DFT (LDA) run on WAlO4 in C2/m finished: calculated largest energy gap near the Fermi level = 1.039 eV, calculated E_LUMO − E_HOMO = 1.039 eV
r2SCAN+D4 run on Cd8S4SeTe3 in Pm, point defect As_S (site 2 of 4), 1-in-8 replacement finished: substitutional energy = 2.1 eV